First-principles data

Formula & Case & Method & Fermi-referenced Ru 3d5/2 XPS binding energy calibrated to a single measured peak [eV] & Ru 3d5/2 chemical shift referenced to the substrate's own Ru 3d5/2 line [eV] \\
\hline
O-precovered Ru(0001) (0.25 ML, hcp sites, 2×2) & surface Ru atom (bonded to 9 Ru, and to N of the adsorbate; 1.2 Å below the adsorbate-free surface's top heavy atom) beside intact adsorbed NH2, coverage 0.99 per nm² & PBEsol ΔSCF on r2SCAN+rVV10 geometries & 279.78 & -0.21 \\